First-principles data

formula	symmetry	case	method	remark	result
reaction Ta(HBr)N* → TaN* + HBr* on N-terminated ε-TaN(10-11)	-	-	harmonic transition-state theory on rev-vdW-DF2	this method missed its lab check on barriers; further bonds break past the saddle	log10(k_f/s⁻¹) at 200 °C 4.2; log10(k_f/s⁻¹) at 300 °C 5.6; log10(k_f/s⁻¹) at 400 °C 6.7; log10 of the reverse rate coefficient in s⁻¹ per surface site at 300 °C, for unit coverages of the reacting species 3.7
monoclinic HfO2	P2_1/c, no. 14	Ti_Hf center, in its lowest form at each charge	HSE06	not checked against measurements	ε(+1/0) − E_v 0.32 eV; pressure coefficient of the (+1/0) charge transition level with respect to the valence band edge 0 meV/GPa; pressure dependence of the (+1/0) level depth below E_C, d(E_C − E_T)/dP 0 meV/GPa
the aqueous cleavage of the B-O bond of BF2-OSi(OH)3 (a cluster model of borosilicate glass) by HF	-	3 further explicit waters, etchant at 1 mol/L, associative path	LC-ωPBE-D3(BJ)/SMD//B3LYP-D4	this method missed its lab check; the change with temperature is unreliable; rough, as its top isn't a saddle	log10 of the reaction rate per bond in 1/s from the Eyring equation at 80 °C with 1 M etchant -0.7
amorphous Al2O3 surface bearing 7.2 OH groups per nm²	-	reaction [C4H10O3Si]H* + MoO2Cl2 → [C4H10O3Si]MoO2Cl* + HCl at a full inhibitor layer of butyltrihydroxysilane (bound by Si(nBu)(OH)3 + OH* → SiC4H11O3* + H2O; 3.6 per nm²), less one molecule per cell,, 1.11 nm² cell, gas at 10 Pa	transition-state theory on ωB97M-V//r2SCAN+rVV10	not checked against measurements; an unconfirmed saddle; one patch of a glass that a learned potential made; the reference layer relaxed to a lower form; the slab has a lower form; with estimated vibrations	log10 of the forward rate constant from the adsorbed state (s⁻¹) at 400 °C 5.8
antiparallel bilayer of GaSe-type AlS on H-MoTe2 in AbA AccA stacking	-	sites lettered from the bottom, anions in capitals, strained to a common lattice	rev-vdW-DF2	not checked against measurements; sensitive to the choice of valence shells	energy relative to AbA BaaB stacking 67.86 meV per unit cell; distance from the top atomic plane of the lower layer to the bottom atomic plane of the upper layer 3.927 Å
zinc-blende GaAs	F-43m	P on Ga's site, charge +2, atom: P with 4 As at 2.38 Å, part of the defect	r²SCAN	-	net Bader charge on P in the ground state -0.13 e
gas-phase dissociative electron attachment e⁻ + InMe2(SiH3) → InMe(SiH3) + CH3⁻	-	-	ωB97M-V//ωB97X-D3(BJ)	not checked against measurements	thermochemical threshold at 0 K 2.64 eV
clean Ru(0001)	-	reaction Hf(NMe2)4 → C8H23HfN4* + H* (by C-H scission; Hf(NMe2)4 = tetrakis(dimethylamido)hafnium) at a full inhibitor layer of isopropanol (bound by iPrOH → C3H7O* + ½ H2; 3.8 per nm²), 1.57 nm² cell, gas at 10 Pa	transition-state theory on optB88-vdW//r2SCAN+rVV10	not checked against measurements; an unconfirmed saddle; assumes that the H is carried off; the inhibitors move aside, over an unknown barrier; with estimated vibrations	log10 of the net turnover frequency in s⁻¹ at 150 °C, neglecting competing reactions -11.4; log10 of the net turnover frequency in s⁻¹ at 250 °C, neglecting competing reactions -10.5; log10 of the net turnover frequency in s⁻¹ at 350 °C, neglecting competing reactions -9.9
dissociation of adsorbed BCl into adsorbed B and Cl on W(110)	-	-	rev-vdW-DF2	this method missed its lab check	energy barrier for the surface reaction from the adsorbed initial state 0.54 eV
zinc-blende Si0.5Ge0.5	-	Ge_i center, an ordered alloy, charge +1, spin 1/2, about Cs symmetry, nucleus: Si with 4 Ge at 2.40 to 2.41 Å, 4.58 Å from the atom with the most spin, mean of 2 alike	DD-PBE0 on HSE06 geometries	this charge is never the stable one; the isotropic part lacks core polarization	isotropic HFCC of ²⁹Si -59.0 MHz; A_dip(²⁹Si) (A∥ = A_iso + 2A_dip) -2.23 MHz
otherwise H-saturated Si(110) surface	-	band of the rock of GeH3 bonded to Si (mixed with the motion of the slab's own bonds; 2 modes per cell) at the reacting site before the step GeH3* → GeH* + H2(g) (at two bonded surface atoms (Si-GeH3 and Si-H)), 1.3 nm² cell	rev-vdW-DF2	-	intensity-weighted average harmonic wavenumber 465 1/cm
amorphous multicomponent oxide with In, Ga and Zn cations in a mole ratio of 2:1:3	-	In atom (bonded to 6 O at 2.03 to 2.39 Å), defect-free, quenched sample 2	LAK on r2SCAN geometries	such values missed their lab check, which had only other elements; a learned potential made the glass; the sign means little, as η is near 1	C_Q(¹¹⁵In) 206 MHz
Ruddlesden-Popper Ba3Hf2O7	-	stress-free, space group I4/mmm, the ideal Ruddlesden-Popper cell's axes a ≤ b	LDA	not checked against measurements	mean bridging-anion bond angle between neighbouring octahedra 178.8 degrees
wurtzite ZnO with Li on 8.33% of the cation sites and Ga on 8.33% of the cation sites	-	stress-free, one quasi-random Zn40Li4Ga4O48 cell	GGA-PBEsol	not checked against measurements	κ_⊥ (static, perpendicular to c, fixed strain) 9.95; ε_∥(0) for E ∥ c at fixed strain 10.95
Al-site Cl at the [1-10] symmetric tilt Σ3 (112) grain boundary in CsCl-type NiAl	-	one solute atom per 0.80 nm²	GGA-PBEsol	not checked against measurements	energy change on moving the solute from a substitutional site in bulk NiAl to the most stable segregation site -0.69 eV
gallium phosphide GaP	F-43m, no. 216	(110) APB, after sliding sideways from the ideal structure, under 3% compressive strain along the plane's normal, counting the work against that constant stress	r²SCAN	-	normal displacement across the fault (positive for expansion) 0.018 Å
H⁺ dissociation from aqueous [BF3(OH)]⁻ to form [BOF3]²⁻	-	-	ωB97M-V/SMD//B3LYP-D4 with no outer waters and a literature proton hydration energy	this method missed its lab check; the method's mean absolute error on like measurements is 4.1 log units	ionisation constant pKa at 25 °C 26.2; standard-state reaction Gibbs free energy (25 °C) 149.5 kJ/mol
the aqueous cleavage of the Si-O bond of Si(OH)3-OHf(OH)3 (a cluster model of a silicate of Hf) by acid hydrolysis with H3O⁺	-	3 further explicit waters, etchant at 1 mol/L, associative path	ωB97M-V/SMD//B3LYP-D4	this method missed its lab check; the change with temperature is unreliable; the metal has fewer neighbors than in many solids, so may react far more easily than its film; the metal may hold too few waters; forms with a further bridge, which can be much lower, were left out	Δ‡G at 80 °C (greatest increase from the reactants or any preceding local minimum) 76.2 kJ/mol; log10 of the reaction rate per bond in 1/s from the Eyring equation at 80 °C with 1 M etchant 1.6; Δ‡G at 160 °C (greatest increase from the reactants or any preceding local minimum) 78.0 kJ/mol; log10 of the reaction rate per bond in 1/s from the Eyring equation at 160 °C with 1 M etchant 3.6
Cu	Fm-3m, no. 225	atomic hydrogen adsorbed on the (111) surface, unreconstructed, with the B step (close-packed, with a triangular microfacet), on the vicinal (332) surface with terraces 11.7 Å wide, one H per 7.6 Å of step, with H at the step, bonded to 2 Cu of the step's edge and 1 Cu of the step's foot	GGA-PBEsol	-	height h above the ideal (unrelaxed) step edge -0.25 Å; lateral offset from the unrelaxed step edge toward the lower terrace 1.04 Å; shortest H-Cu interatomic distance 1.70 Å
zinc indium gallium oxide ZnInGaO4	R3m, no. 160	B_Ga center, ordered model, charge +2, B relaxed off the site, no free-carrier scattering, 1e20 defects/cm³, averaged over directions	HSE06 (partly with r2SCAN force constants) + T-matrix and Boltzmann transport	the same calculation in r2SCAN missed its lab check on dopants that give free carriers; the defect's scattering is probably a little low; the real, disordered material conducts heat much less well	κ_lat at 300 K with the defect modeled as a pure force-constant perturbation 15.8 W m-1 K-1
3C-SiC	F-43m	La on Si's site, neutral, 1 unpaired electron, 1e20 defects/cm³	PBEsol (partly with r2SCAN force constants) + T-matrix and Boltzmann transport	the same calculation in r2SCAN missed its lab check; leaves out scattering by the defect's spin or reorientation; may not be converged in the phonon mesh; from a small supercell, whose images affect the defect strongly; sensitive to a small gap between the defect's levels	suppression of the phonon thermal conductivity at 300 K 75 %; 1/κ_defective − 1/κ_pristine at 300 K 6.3 m K/kW
WSi2	I4/mmm	free-standing 0.23 nm thick (110) film, 1 atomic layer	PBEsol on rescaled r2SCAN geometries	not checked against measurements	energy per atom relative to the bulk crystal at 0 K 1.964 eV/atom; (E − E_bulk)/A at 0 K (A the nominal surface area) 2.67 J m⁻²
second intermediate in the aqueous cleavage of the Si-Si bond of Si(OH)-Si across the dimer of a nine-atom cage cut from Si(100) and capped with H (a cluster model of silicon) by HF2⁻	-	3 further explicit waters, etchant at 1 mol/L, associative path; at this point: with the bond broken and a new group on the center	ωB97M-V/SMD//B3LYP-D4	-	net atomic charge of the silicon centre from intrinsic atomic orbitals 1.15 e; IAO partial charge of the leaving silicon atom -0.43 e; Si–F Wiberg index for the newly created bond 0.61
amorphous SiO2 with an OH density of 4.1 per nm², holding the product of O-H* + MoOCl4 → O-MoOCl3* + HCl	-	reaction MoOCl3* + H2 → MoHCl3(OH)*, 1.45 nm² cell	r2SCAN+rVV10	one patch of a glass that a learned potential made; the slab has a lower form	d_TS(H–O) of the bond formed in the reaction 1.25 Å; d_TS(Mo–H) of the bond formed in the reaction 1.79 Å; H-H distance at the transition state, for a bond that the reaction breaks 1.04 Å; lower bound on the imaginary frequency of the transition state 1633 1/cm
interstitial H near the interface of SiO2 on Si0.5Ge0.5(001) strained to Si	-	2.1 Å into the Si0.5Ge0.5 from interface 1, bonded to 2 Si at charge +1, bonded to 1 Si at charge -1, Fermi level at the VBM of Si0.5Ge0.5, against H2 molecules	HSE06	one site in one model; its depth differs with its charge; not checked against measurements	ΔE_f, charge state -1 1.53 eV
Rh thermal ALD on Rh(111) with Rh(CH2CHCH2)(CO)2 as the precursor and HCHO as the co-reactant	-	doses: 10 Pa for 2 s then 100 Pa for 10 s, with 5 s purges	a mean-field microkinetic model on rev-vdW-DF2 (worse than guessing on published processes)	this model missed its lab check; the model has no sink for the precursor's carbon, so any that stays limits growth; unlimited, CVD-like growth from an endless supply of gas, with solid C favoured	net GPC (Rh, 300 °C) 15 atoms/nm²; net GPC (Rh, 400 °C) 300 atoms/nm²
polar Pca2₁ phase of Hf0.5Zr0.5O2 with 12.5 cat.% Ti	-	stress-free, one quasi-random Hf14Zr14Ti4O64 cell	r2SCAN+rVV10	-	average Born effective charge of Ti 5.28 e; average Born effective charge of Hf 5.31 e; average Born effective charge of Zr 5.37 e; average Born effective charge of O -2.67 e
S + Cr system (two neutral atoms in free space)	-	lowest electronic state found, head-on collision, by centre-of-mass energy	scalar-relativistic Hartree-Fock	not checked against measurements	turning-point distance for a collision energy of 1 eV 1.813 Å; turning-point distance for a collision energy of 3 eV 1.686 Å; turning-point distance for a collision energy of 10 eV 1.469 Å; turning-point distance for a collision energy of 30 eV 1.202 Å; turning-point distance for a collision energy of 100 eV 0.919 Å; turning-point distance for a collision energy of 300 eV 0.697 Å
amorphous Si3N4 with 4.3 NH2 and 4.3 NH per nm²	-	reaction N-H* + Ru(EtCp)(NC4H4) → N-Ru(EtCp)* + pyrrole (Ru(EtCp)(NC4H4) = (ethylcyclopentadienyl)(pyrrolyl)ruthenium) at a full inhibitor layer of acetic acid (bound by AcOH + NH2* → C2H3O2* + NH3; 4.3 per nm²), 1.16 nm² cell	r2SCAN+rVV10	one patch of a glass that a learned potential made; the slab has a lower form	atoms-in-molecules (AIM) charge of the reacting H atom at the transition state 0.53 e; atoms-in-molecules (AIM) charge of the reacting Ru atom at the transition state 0.73 e
gallium nitride GaN	-	H_i center, charge 0, spin 1/2, about C3v symmetry, nucleus: N with 4 Ga at 1.94 to 1.98 Å and 1 H at 2.14 Å, 2.14 Å from the atom with the most spin, mean of 3 alike	r2SCAN on HSE06 geometries	this charge is never the stable one	¹⁴N quadrupole coupling constant e²qQ/h 0.17 MHz; local spin population from Voronoi analysis 0.063 electrons
non-crystalline In-Zn oxide of metal composition In:Zn = 1:1	-	In atom (bonded to 6 O; 2.60 Å from the defect) at interstitial H (charge +1; as a hydroxyl; nearest metals Zn at 2.4 Å, Zn at 2.6 Å, In at 2.6 Å, In at 2.8 Å and In at 3.0 Å)	r²SCAN	not checked against measurements; a learned potential made the glass; without the cell's charged background, about 0.2 eV higher per unit of positive charge; with the core hole its sign may differ	ΔE_B(In 1s, initial state) with respect to the pristine-film In average 0.12 eV; ΔE_B(In 1s, initial state) with respect to the same site in the defect-free cell 0.07 eV
As in place of Si at the Σ3 (112)[1-10] symmetric tilt boundary of CaF2-structure CoSi2	-	substituting for Si 3.2 Å from the boundary plane, one solute atom per 1.04 nm²	r²SCAN	not checked against measurements	bulk-to-segregation-site energy difference for the solute, substitutional in bulk CoSi2 as reference (negative = exothermic segregation) -0.01 eV